Calculations on an O atom (bonded to 2 In and 1 Ga; 2.86 Å from the defect) at an O vacancy holding one H (charge +1; as H on metal; the missing O was bonded to 2 In and 1 Ga; nearest metals In at 2.0 Å, Ga at 2.0 Å, In at 2.1 Å, Ga at 3.0 Å and In at 3.5 Å) in amorphous InGaZnO4 of low density (5.24 g/cm³) with LAK on r2SCAN geometries (remark: such values missed their lab check; a learned potential made the glass) yield an electric quadrupole coupling constant C_Q of the O-17 nucleus of 3.07 MHz. With transition-state theory on optB88-vdW//r2SCAN+rVV10 (no better than guessing on published processes), we obtain for the initial uptake of HfCl4 after the inhibitor acetylacetone (enol) (100 Pa; a full layer wherever it stays) on bare W(110) versus amorphous Si3N4 with 4.3 NH2 and 4.3 NH per nm² (precursor at 10 Pa) (remark: r2SCAN+rVV10 missed its lab check on sticking probabilities; first steps on ideal surfaces, not a film's selectivity; one patch of a glass that a learned potential made; the limits are for a further step that takes 1 s or no time; the slab has a lower form; this approach missed its lab check on selectivity; uptake on Si3N4 may be too high; uptake on W(110) is rough) a lower bound on log10(r_uptake on W(110) / r_uptake on Si3N4) at 150 °C of -16.9, a lower bound on log10(r_uptake on W(110) / r_uptake on Si3N4) at 250 °C of 4.1, a lower bound on log10(r_uptake on W(110) / r_uptake on Si3N4) at 350 °C of 1.5, an upper limit of the common logarithm of the uptake rate on W(110) divided by that on Si3N4, 150 °C of 15.9, an upper limit of the common logarithm of the uptake rate on W(110) divided by that on Si3N4, 250 °C of 13.0 and an upper limit of the common logarithm of the uptake rate on W(110) divided by that on Si3N4, 350 °C of 11.1. Calculations on HBr adsorbed on bare β-Si3N4(0001) (coverage 0.67 per nm², intact) with rev-vdW-DF2//r2SCAN+rVV10 (remark: not checked against measurements; the surface is metastable, as it has a lower form; at best metastable, as a reacted form is lower in r2SCAN+rVV10) yield a binding energy to the surface (negative if bound) of -0.79 eV. With ωB97M-V//ωB97X-D3(BJ), we obtain for the gas-phase dissociation NiPr2⁻ → (CH3)2CHNC(CH3)2 + H⁻ (parent molecule: diisopropylaminyl radical) (remark: not checked against measurements) a dissociation energy D_0 of 1.17 eV. With rev-vdW-DF2 on r2SCAN+rVV10 geometries, we obtain for the reaction Al-O + H2 → Al-H + H-O of one molecule with one Al-O bond in amorphous Al2O3 (at one 1.72 Å bond picked for a low transition state, with the attacked Al bonded to 4 O, and the leaving O to 3 Al at angles of 127° and 148° to the bond) (remark: barely checked against measurements; a learned potential made the glass; other bonds change too; probably about 0.2 eV too low, to judge by coupled cluster on molecules; the search is unsure in glasses with a metal; the attacked bond doesn't fully break; a higher saddle may lie on the way) a barrier height from the molecule's lowest-energy configuration adjacent to the bond of 0.81 eV. With LAK on r2SCAN geometries, we obtain for an In atom (bonded to 6 O at 2.09 to 2.51 Å) in amorphous In-Ga-Zn oxide (In:Ga:Zn = 4:2:3) (defect-free, quenched sample 1) (remark: such values missed their lab check, which had only other elements; a learned potential made the glass) a ¹¹⁵In quadrupolar coupling constant C_Q of -235 MHz. With optB88-vdW//rev-vdW-DF2, we obtain for the reaction 1/2 [IrCl3]2(g) + 1/2 (CH3)2NNH2(g) → Ir(s) + HCN(g) + 3 HCl(g) (remark: this method missed its lab check, putting depositions too far uphill) a reaction energy (electronic) of -0.28 eV, a reaction Gibbs energy at 200 °C with all gaseous species at partial pressures of 1 bar of -2.67 eV, a reaction Gibbs energy at 300 °C with all gaseous species at partial pressures of 1 bar of -3.09 eV and a reaction Gibbs energy at 400 °C with all gaseous species at partial pressures of 1 bar of -3.50 eV. With scalar-relativistic CCSD(T), we obtain for an isolated system of one neutral vanadium atom and one neutral lutetium atom (lowest electronic state found, relative to the separated-atom limit) (remark: not checked against measurements; less sure, as one determinant describes the pair poorly) an interaction energy at a separation of 1.8 Å of 1.860 eV.